DFT results

formula, symmetry, system, theory, result
trigonal Zr2TaC2N, #156, "(11-20) slab, d_slab = 8.1 Å", r²SCAN, mean nearest-neighbour (NN) spacing 2.160 Å; slab thickness d between the centres of the outermost atoms 6.504 Å; closest atom–atom distance 2.026 Å
triclinic NiPtSe4, #1, -, r2SCAN+rVV10, calculated band gap 0.0 eV